Simulation summary

## Au2BrI in P42cm, sheet, 1 layer
HISS results
calculated bandgap energy: 3.1 eV

## In₃PdIr₂Mg₃, (101̄0) slab, thickness ≈ 13 Å, indices referred to the ordered cell
HSE results
calculated bandgap energy: 0.0 eV

## potassium tantalum oxide in C2/c, No. 15, neutral vacancy on the tantalum sublattice (VTa) (4-fold site), pure-element reservoirs, 40-atom supercell
DFT-LDA results
remark: doubtful: it includes the strain energy of another functional's geometry
formation energy: 12.1 eV

## AlPtCoTi in I4̄m2, No. 119
GGA-PBEsol results
remark: doubtful: the average over energy may be far from the value at the Fermi level itself, and can even change the other way
DOS within ~0.4 eV of E_F: 0.630 states/eV per atom

## (101̄0) InAuNi₂ surface in P6mm, No. 183, 10.2 Å slab
HSEsol results
calculated bandgap energy: 0.0 eV

## (010) Ge₄S₂SeTe surface in P2₁/m, No. 11, 3.9 Å slab
HSE results
E_vac − E_VBM: 5.1 eV

## AlInAsSb in P3m1, No. 156, magnesium-for-indium substitution (MgIn) (next to 1 As and 3 Sb), 1-in-8 replacement
r2SCAN+rVV10 results
remark: doubtful: the moment doesn't fit the electron count, so bands are partly filled on this k-mesh
total spin magnetic moment of the cell: 0.556 Bohr magnetons
largest local magnetic moment (spin contribution): 0.070 Bohr magnetons

## SnPd₇ in Fm3̄m, No. 225, arsenic-for-tin substitution (AsSn), 1-in-4 replacement
r²SCAN results
DOS within ~0.4 eV of E_F: 1.096 states/eV per atom

## Ga3AlAsSb3 in Pmm2, Si substituting for Ga (next to 4 Sb), 1 in 12
HSE results
remark: doubtful: it includes the strain energy of another functional's geometry
substitution energy E_sub: 1.8 eV

## Sr3GeO in Imma, As substituting for Ge, 1 in 8
SCAN+rVV10 results
remark: doubtful
total spin magnetic moment of the cell: 0.500 Bohr magnetons
largest local magnetic moment (spin contribution): 0.023 Bohr magnetons

## Ag₃CuSb₄S₈ in Pm, No. 6
r²SCAN results
directional harmonic mean hole mass ⟨1/m_h*⟩⁻¹: 1.469 m_0
formation energy referenced to the Pnma phases of CuSbS₂ and AgSbS₂: 3.515 meV atom⁻¹

## Ti3Pd3Si2Ge in P-6
r²SCAN results
DOS within ~0.4 eV of E_F: 0.583 states/eV per atom
formation energy referenced to the P6̄2m phases of TiPdGe and TiPdSi: -6.217 meV atom⁻¹

## alpha-silver gallate, palladium-for-gallium substitution (PdGa), 1-in-7 replacement
r²SCAN results
substitution energy E_sub: 4.5 eV

## Sn₂Ca in R3̄m, No. 166, cadmium-for-tin substitution (CdSn) (6-fold site), 1-in-16 replacement
HSE results
DOS within ~0.4 eV of E_F: 0.116 states/eV per atom

## (112̄0) CrRbSe₂ surface in R3m, No. 160, 3.8 Å slab
BLYP results
remark: doubtful: it includes the strain energy of another functional's geometry
surface formation energy: 0.1 J/m^2

## (101) Au₄RhY₅ surface in P4/mmm, No. 123, 10.3 Å slab
HSE results
remark: doubtful: it includes the strain energy of another functional's geometry
surface formation energy: 1.3 J/m^2